{"compound": "the reaction MoOBr3* → MoBr3* + O* on Mo(110) precovered with 8.0 O per nm²", "system": "1.12 nm² cell", "method": "rev-vdW-DF2", "remark": "this method missed its lab check on clean surfaces' barriers; the layer rearranges into a higher form than its reference, and a lower one may exist; the barrier may be far too high, as the top wasn't joined to the reactant; no saddle, as the path falls straight to the products", "energy of the highest point on the proposed path relative to the adsorbed reactant [eV]": 0.55}
{"compound": "amorphous SiO₂ with a surface OH density of 4.1 nm⁻²", "system": "etch step (*O)SiF3 + NH3(g) → *OH + SiF3(NH2)(g) (NH3 breaking the last Si-O back bond; once the site has reacted with 2 HF), at the Si that starts bonded to F at 1.56, F at 1.57, F at 1.57 and O at 1.60 Å, whose 1.60 Å bond breaks, 1.45 nm² cell", "method": "transition-state theory on HSE06-D3(BJ)//r²SCAN+rVV10 with a ωB97M-V cluster correction", "remark": "r2SCAN+rVV10 missed its lab check on barriers; a higher saddle may lie on the way; one patch of a glass that a learned potential made; one site of one small amorphous model; the surface is metastable, as it has a lower form", "log₁₀[r(1 Torr, 250 °C)/s⁻¹] for reaction from the gas phase (r per free site)": -7.1, "log₁₀[r(1 Torr, 600 °C)/s⁻¹] for reaction from the gas phase (r per free site)": -3.5, "log10 of the elementary-step rate constant in s⁻¹ from the adsorbed state at T = 25 °C": -15.6, "log10 of the elementary-step rate constant in s⁻¹ from the adsorbed state at T = 250 °C": -3.3, "log10 of the elementary-step rate constant in s⁻¹ from the adsorbed state at T = 600 °C": 3.3}
{"compound": "gas-phase reaction MgCpBr → MgCp + Br", "method": "a collision-limit estimate on ωB97M-V//PBE0-D3(BJ)", "remark": "not checked against measurements", "log10 of the upper-bound first-order rate constant (s⁻¹) in the high-pressure limit at 200 °C": -29.5, "log10 of the upper-bound first-order rate constant (s⁻¹) in the high-pressure limit at 300 °C": -21.4, "log10 of the upper-bound first-order rate constant (s⁻¹) in the high-pressure limit at 400 °C": -15.8}
{"compound": "neon–bromine neutral-atom pair in isolation", "system": "lowest electronic state found, head-on collision, by centre-of-mass energy", "method": "scalar-relativistic MP2", "remark": "not checked against measurements", "minimum interatomic separation R_min in a collision at 1 eV [Å]": 2.089, "minimum interatomic separation R_min in a collision at 3 eV [Å]": 1.793, "minimum interatomic separation R_min in a collision at 10 eV [Å]": 1.454, "minimum interatomic separation R_min in a collision at 30 eV [Å]": 1.148, "minimum interatomic separation R_min in a collision at 100 eV [Å]": 0.879, "minimum interatomic separation R_min in a collision at 300 eV [Å]": 0.667}